Calculated properties

Within r2SCAN on r2SCAN+rVV10 geometries, a surface N atom (bonded to H and 2 Si; 0.3 Å below the adsorbate-free surface's top heavy atom) beside reacted HBr (split into Br (on Si) and H (on N)) on bare (0001) face of beta-Si₃N₄ (coverage 0.67 per nm²) (remark: the surface is metastable, as it has a lower form; other products may be lower) is found to have a Bader charge of N (ground state) of -1.97 e and a Bader charge of N (with the core hole, counting its charge) of -1.58 e.
Within DFT (r2SCAN), the (F(N) + As(N)) complex in wurtzite GaN in P6₃mc (charge 0) is found to have a Bader charge of N (mean over 3 atoms 4.4 Å from the defect's centre) of -1.60 e.
Within r2SCAN on r2SCAN+rVV10 geometries, a surface N atom (bonded to 3 Al, and to C of the adsorbate; 0.1 Å above the adsorbate-free surface's top heavy atom) beside reacted acetylacetone (enol) (split into C5H7O2 (on Al and N) and H (on N)) on AlN(101̄0) (clean surface) (coverage 1.08 per nm²) (remark: other products may be lower) is found to have a Bader charge of N (ground state) of -1.93 e and a Bader charge of N (with the core hole, counting its charge) of -1.53 e.
An N atom (bonded to 2 N) of intact adsorbed benzotriazole on SiO₂ (amorphous, dried, strained and exposed Si, free OH: 1.4/nm²) (coverage 0.69 per nm²) was studied in r2SCAN on r2SCAN+rVV10 geometries (remark: one small patch, and a learned potential made the glass; the surface is metastable, as it has a lower form), where its Bader charge of N (ground state) equals 0.02 e.